First-principles data

4H-SiC, W_{Si}, 4H polytype, charge 0, spin 1, on the quasi-cubic site of Si, about C3v symmetry, nucleus: W with 4 C at 2.02 to 2.07 Å, part of the defect and with the most spin by PBEsol on HSE06 geometries (remark: transition-metal guests' couplings missed their lab check; the orbital term is left out, and may be large; the isotropic part lacks core polarization) => anisotropic ¹⁸³W hyperfine coupling constant b (A∥ = a + 2b) 4.21 MHz
rutile TiO2, W_{Ti}, charge +1, spin 1/2, about D2h symmetry, nucleus: W with 6 O at 1.91 to 1.98 Å, part of the defect and with the most spin by PBEsol on HSE06 geometries (remark: transition-metal guests' couplings missed their lab check; the orbital term is left out, and may be large; the isotropic part lacks core polarization) => anisotropic ¹⁸³W hyperfine coupling constant b (A∥ = a + 2b) -17.6 MHz
baddeleyite-type HfO2, W_{Hf}, charge 0, spin 1, about C1 symmetry, nucleus: W with 7 O at 2.02 to 2.19 Å, part of the defect and with the most spin by PBEsol on HSE06 geometries (remark: transition-metal guests' couplings missed their lab check; the orbital term is left out, and may be large; the isotropic part lacks core polarization) => anisotropic ¹⁸³W hyperfine coupling constant b (A∥ = a + 2b) 9.73 MHz
InGaZnO4 [P2/m, #10], nearest-neighbor W_{In}–Vac_{In} pair, Ga and Zn ordered in rows, charge +2, spin 1, on the In site with 6 O at a mean 2.19 Å and the In site with 6 O at a mean 2.19 Å, about C2 symmetry, nucleus: W with 6 O at 1.80 to 2.07 Å, part of the defect, 5.2 Å from the atom with the most spin by PBEsol on HSE06 geometries (remark: transition-metal guests' couplings missed their lab check; the isotropic part lacks core polarization) => anisotropic ¹⁸³W hyperfine coupling constant b (A∥ = a + 2b) 0.01 MHz